HSE predicts that brookite TiO₂ (space group Pbca) ((100) in-plane biaxial strain of -1.5%) has a computed band gap of 3.76 eV. In experiments on unstrained TiO2 (brookite, Pbca), the band gap is 3.3 eV.

HSE predicts that beta-HfNI has a computed band gap of 1.77 eV.

revTPSS predicts that Ta₂NbCN₂ (space group Cm) has a computed band gap of 0.00 eV.

TPSS predicts that Mg₆SeSTe₄ (space group P3) has a computed band gap of 2.28 eV.

GGA-PBEsol gives ordered Sn₀.₇₅Ge₀.₂₅O₂ (space group C2/m) ((001) in-plane biaxial strain of +3%) a computed band gap of 0.56 eV.

GGA-PBE predicts that Zr3GeO8 (space group I-42m) (+0.8% biaxial strain in the (001) plane) has a computed band gap of 4.00 eV.

GW (G0W0 from PBE) gives wurtzite LiF (+2% equibiaxial strain in (0001), other strain components zero) a computed band gap of 11.74 eV. Experiment gives unstrained LiF (NaCl structure, Fm-3m) a band gap of 13.6 eV.

LDA predicts that HfMo₅CN₅ (space group P3m1) has a computed band gap of 0.00 eV.

HSE06@PBE gives Ba2LaNbO6 (space group C2/m) a computed band gap of 5.04 eV.

r²SCAN predicts that α-SnO (initial space group P4/nmm) has a computed band gap of 0.26 eV. Measurements on it find a band gap of 0.7 eV (indirect, optical absorption).

GGA-PBEsol gives Ge₃Pb₂C₃ (space group P3m1) a computed band gap of 0.00 eV.

GGA-PBEsol predicts that ordered CdS₀.₃₇₅Te₀.₆₂₅ (space group P3m1) (+2% [0001] uniaxial strain) (remark: doubtful: the smearing may have much effect on the result) has a computed band gap of 0.00 eV.

PBE0@PBE predicts that ordered In₀.₅Ga₀.₂₅Al₀.₂₅N (space group I-4) has a computed band gap of 2.65 eV.

GGA-PBEsol predicts that AlGaMgO₄ (space group R3m) has a computed band gap of 2.93 eV.

r²SCAN predicts that LiCoF4 (space group P21/c) (no spin) has a computed band gap of 0.85 eV.

HSE03 predicts that ordered CdS₀.₂₅Se₀.₂₅Te₀.₅ (space group Pmm2) has a computed band gap of 0.00 eV.

GGA-PBE predicts that V₄Co₇Ge₆ (space group Im-3m) (in the unit cell of Ti₄Co₇Ge₆) has a computed band gap of 0.00 eV.

GW (G0W0 from PBE) predicts that RbF (space group Fm-3m) (+2% [110] uniaxial strain) has a computed band gap of 9.27 eV. As measured, unstrained RbF (Fm-3m) has a band gap of 10.4 eV.

r²SCAN+rVV10 gives Pd₃In₂PCl (space group R3m) a computed band gap of 0.00 eV.

PBE0 gives HfNiSi (space group F-43m) ((001) in-plane biaxial strain of +3%) a computed band gap of 1.21 eV.

PBE+D3(BJ) predicts that CuAsPCl (space group P3m1) has a computed band gap of 0.28 eV.

r²SCAN gives YSc2InN4 (space group I-4m2) (-0.75% biaxial strain in the (001) plane) a computed band gap of 1.16 eV.

HSE06@PBE predicts that Cs₂LiIrC₆N₆ (space group Fm-3m) has a computed band gap of 6.62 eV.

BLYP gives KLaHfSnO₆ (space group F-43m) a computed band gap of 3.04 eV.